First-principles data

At the rVV10 level, Ac3H3I2ClBr3 [Cm] shows a ΔHf of -1.78 eV atom⁻¹.
At the revTPSS level, Ga3As2Sb [No. 31] (remark: doubtful: it includes the strain energy of another functional's geometry) shows a ΔHf of -0.22 eV atom⁻¹.
According to HSE06, Ba3BiO [Pm-3m] (remark: doubtful: it includes the strain energy of another functional's geometry) has a ΔHf of -1.58 eV atom⁻¹.
At the BLYP level, Pb3Hg2Se2Te3 [R3m] (remark: doubtful: it includes the strain energy of another functional's geometry) shows a ΔHf of -0.40 eV atom⁻¹.
At the optPBE-vdW level, Zr5In3 [Cmmm] shows a ΔHf of -0.23 eV atom⁻¹.
At the r2SCAN+D3(BJ)-ATM level, BaTiP2O8 [No. 164] shows a ΔHf of -2.98 eV atom⁻¹.
According to HSE06+D3(BJ), As4O2Se3S [No. 1] has a ΔHf of -0.43 eV atom⁻¹.
At the SCAN level, BaAs2Sb [C2/m] (remark: doubtful: it includes the strain energy of another functional's geometry) shows a ΔHf of -0.68 eV atom⁻¹.
At the r2SCAN level, NaMgAu2In2 [No. 164] shows a ΔHf of -0.39 eV atom⁻¹.
According to r2SCAN+rVV10, chromium(II) sulfide [No. 194] (remark: not the ground state) has a ΔHf of -0.89 eV atom⁻¹. As measured, CrS (phase not stated) has a formation enthalpy of -155.7 kJ/mol (298 K).
According to optB86b-vdW, Sc3GeSe2 [No. 71] (remark: doubtful: it includes the strain energy of another functional's geometry) has a ΔHf of -1.48 eV atom⁻¹.
According to r2SCAN+D3(BJ), vanadium(III) oxychloride [No. 12] has a ΔHf of -2.10 eV atom⁻¹. As measured, VOCl (Pmmn) has a formation enthalpy of -138.4 kcal/mol (298 K).
At the BLYP level, Pb3SeTe2 [No. 71] (remark: doubtful: it includes the strain energy of another functional's geometry) shows a ΔHf of -0.47 eV atom⁻¹.
According to PET-OMat-S (machine-learned potential), SrGaAlSe4 [No. 125] has a ΔHf of -1.16 eV atom⁻¹.
At the r2SCAN+D3(BJ)-ATM level, KHfF5 [No. 71] shows a ΔHf of -3.79 eV atom⁻¹.
According to PBEsol, La2Al2O2Se3S [No. 26] has a ΔHf of -2.19 eV atom⁻¹.
According to HSE06, Ca3W2N6 [No. 139] has a ΔHf of -0.89 eV atom⁻¹.
At the PBEsol level, MgRuIrAl [F-43m] shows a ΔHf of -0.40 eV atom⁻¹.
According to PBEsol, RaNiBr6 [No. 166] has a ΔHf of -1.07 eV atom⁻¹.
According to PBEsol, SnGeSi [No. 156] has a ΔHf of 0.11 eV atom⁻¹.
According to r2SCAN, SrMgIn2 [No. 225] has a ΔHf of -0.36 eV atom⁻¹.
At the vdW-DF-cx level, calcium carbonate [No. 12] (remark: doubtful: it includes the strain energy of another functional's geometry) shows a ΔHf of -2.34 eV atom⁻¹. Measurements on CaCO3 (calcite, R-3c) find a formation enthalpy of -1206.9 kJ/mol, or -2.5018 eV/atom (298 K).
At the PBEsol level, AlZrCN [No. 160] shows a ΔHf of -0.84 eV atom⁻¹.
At the HSE06 level, LiTcCl6 [No. 12] (remark: doubtful: it includes the strain energy of another functional's geometry) shows a ΔHf of -0.82 eV atom⁻¹.